HSE06 on r2SCAN geometries run on amorphous phase of InGaZnO4 (3 K/ps quench), O atom (of a hydroxyl; neighbours Ga at 1.88 Å (which has 4 O), Zn at 2.09 Å (4 O), Zn at 2.39 Å (4 O); H at 0.974 Å; 0.97 Å from the defect) at interstitial H (charge +1; as a hydroxyl; nearest metals Zn at 2.6 Å, Ga at 2.6 Å, Zn at 2.7 Å, In at 2.8 Å and In at 3.2 Å) (remark: such values missed their lab check; a learned potential made the glass; includes a lasting rearrangement of the glass) finished: ¹⁷O QCC (C_Q) = -6.27 MHz, asymmetry parameter η of the electric field gradient tensor = 0.51